Crystal; Symmetry; Case; Method; Remark; Result
chalcopyrite cadmium tin arsenide; I4̄2d, #122; +0.75% biaxial strain in the (110) plane; r²SCAN; -; volume 28.7 Å³/atom
Si₃N; Cmmm, #65; at 3 GPa; optPBE-vdW; -; volume 25.0 Å³/atom
Mg₂SeS; Pmc2₁, #26; -; GGA-PBEsol; -; "onset of strong absorption (10 per μm) 4.212 eV; reflectance at 589 nm 16.18 %; refractive index at 589 nm 2.345; extinction coefficient at 589 nm 0.000; refractive index at 193 nm 2.135; extinction coefficient at 193 nm 1.629"
SnSb₂O₆; C2/c, #15; -2.4% biaxial strain in the (001) plane; MACE-MPA-0 (machine-learned potential); -; volume 13.2 Å³/atom
Mg₅RhZn intermetallic; P4/mmm, #123; -; HSE; -; energy of formation -0.21 eV/atom
GaAlSe3; Cmc21; +2.4% biaxial strain in the (010) plane; r2SCAN+D4; -; calculated band gap 1.95 eV
zinc-blende SiGe; F4̄3m, #216; -; OFR2; -; mean electron mass 0.27 m_e
C₂As₂F₁₂N₂Te₄; P2₁/c, #14; at 2 GPa; r2SCAN+D3(BJ); doubtful; hole mass (harmonic mean over directions) 2.703 m_e
Ti2FeF9; P-3m1; -; GGA-PBEsol; -; "density of states within about 0.4 eV of the Fermi level 0.501 states/eV per atom; spin polarisation near the Fermi level -90.32 %; shear modulus (Hill average) 41.25 GPa; Young's modulus (Hill average) 108.8 GPa; elastic constant C11 154.3 GPa; elastic constant C12 59.61 GPa"
Ge₆SnSSe₆; R3m, #160; -; optB88-vdW+U; -; calculated band gap 0.22 eV
FePt₅ intermetallic; Cmmm, #65; spins alternating (001) planes; N12; doubtful: it includes the strain energy of another functional's geometry; energy relative to the ferromagnetic start 35.16 meV per Fe atom
Nb₂NiAl₃ intermetallic; P6₃/mmc, #194; +2.4% biaxial strain in the (10-10) plane, other dimensions held; GGA-PBEsol; -; "density of states within about 0.4 eV of the Fermi level 0.532 states/eV per atom; energy relative to the unstrained cell 20.02 meV/atom; mean in-plane stress, positive in tension 8.928 GPa"
barium tin telluride BaSn₂Te₃; P3̄m1, #164; +2.4% uniaxial strain along [0001]; HSE; -; volume 36.2 Å³/atom
rock-salt scandium bismuthide; -; -; vdW-DF2; -; density of states within about 0.4 eV of the Fermi level 0.250 states/eV per atom
Y₅Ge₂O₁₂; C2/m, #12; -; SevenNet-0 (machine-learned potential); -; energy of formation -2.94 eV/atom
Ti2Ru2CoCuAl2; P-4m2; P-4m2 order with 67% unlike pairs; GGA-PBEsol; -; volume 13.2 Å³/atom